| Formula | Symmetry | System | Method | Remark | ¹³⁹La isotropic hyperfine coupling constant [MHz] | Anisotropic HF constant b of ¹³⁹La (defined by A∥ = a + 2b) [MHz] |
|---|---|---|---|---|---|---|
| hexagonal La2O3 | P-3m1 | Co on La's site, charge +2, spin 3, about Cs symmetry, nucleus: La with 7 O at 2.32 to 2.77 Å, 3.39 Å from the atom with the most spin | PBEsol on HSE06 geometries | hardly checked against measurements for such a metal; a lower, rearranged state exists; not a gapped ground state in this method; the isotropic part lacks core polarization | 7.20 | 2.09 |